Simulation summary

Calculations on RhCl(PF3)* dissociation into RhCl* and PF3* on N-precovered Rh(111) (6.0 N/nm²) (surface cell area 1.01 nm²) with RPBE//rev-vdW-DF2 (remark: the layer has a lower arrangement that the search missed) yield an intrinsic activation energy of the surface step, from the adsorbed reactant of 1.45 eV and a coverage-induced shift of the transition-state energy from its clean-surface value, both relative to the gas phase of 1.19 eV. Calculations on an In atom (neighbours O at 2.08, 2.19, 2.21, 2.23 and 2.48 Å; H at 1.82 Å; nearest metal In at 3.29 Å; 1.82 Å from the defect) at interstitial H (charge -1; as H on metal; nearest metals In at 1.8 Å, In at 2.0 Å, In at 3.1 Å, In at 3.4 Å and In at 3.4 Å) in amorphous In2O3 with HSE06 ΔSCF on r2SCAN geometries (remark: not checked against measurements; a learned potential made the glass; usually not the lowest form at this charge; includes a lasting rearrangement of the glass; without the cell's charged background, about 0.2 eV higher per unit of positive charge) yield an indium 3d core-level binding energy minus its mean value in the film without defects of -0.15 eV. Calculations on the reaction Cl* + SiMe3* → SiMe3Cl (ligand's removal by a reducing agent's fragment; following SiMe3Cl → SiMe3* + Cl*; the grafted Si is bonded to three Mo of the surface) on clean (110) surface of Mo (1.12 nm² surface cell) with RPBE//r2SCAN+rVV10 (remark: not checked against measurements) yield a reaction energy ΔEr to the isolated products of 0.82 eV, a ΔE(ads. products), pre-desorption reaction energy of 1.15 eV and an energy cost of desorbing the gaseous product from the surface of -0.32 eV. Calculations on the gas-phase dissociative ionization e⁻ + WFCl → WCl + F⁺ + 2 e⁻ with CCSD(T)//ωB97X-D3(BJ) (remark: not checked against measurements; includes a large, rough spin-orbit shift; a ground state's spin is unsure) yield a thermochemical threshold at 0 K of 23.34 eV. With r²SCAN, we obtain for polar orthorhombic (Pca21) ZrO2 with Sn on 12.5% of the cation sites (stress-free, one quasi-random Zr28Sn4O64 cell, uniform polarization reversal with the polar and spacer layers swapping roles) (remark: not checked against measurements) a reaction energy of polarization switching, E_final − E_initial, without dopant rearrangement of -0.6 meV per formula unit and a Psp (half the switching charge along c) of 42.9 μC/cm². With HSE06//r2SCAN+rVV10, we obtain for the reaction OH(surface) + 1/2 Br2(g) → Br(surface) + 1/2 O2(g) + 1/2 H2(g) on amorphous HfO2 with 6.7 OH per nm², after replacing 6.7 OH per nm² by Br (1.20 nm² cell) (remark: not checked against measurements; a rebuilt layer, which a real surface needn't reach; one patch of a glass that a learned potential made) an avg. reaction energy, zero to current coverage of 1.99 eV. With ωB97M-V/SMD//B3LYP-D4, we obtain for aqueous silicon–silicon bond oxidation in the SiH2(OH)–SiH2OH cluster model of Si with peracetic acid as the oxidizer (1 M etchant, +3 explicit H2O, multi-step oxidation) (remark: this method missed its lab check) an overall free-energy barrier ΔG‡ (25 °C, largest climb from the reactants or any earlier minimum) of 73.5 kJ/mol, a log10 of the per-bond transition state theory rate in s⁻¹ at 25 °C in 1 M etchant of -0.1 and a log_10 of the per-bond second-order Eyring rate constant (M⁻¹ s⁻¹) at 25 °C in the dilute limit of -0.1. Calculations on Ir(CH2CHCH2)2* → Ir(CH2CHCH2)(CH2CHCH)* + H* on Ir(211) with optB88-vdW//rev-vdW-DF2 (remark: this method puts whole depositions too far uphill) yield a reaction energy with each species adsorbed separately of -0.29 eV.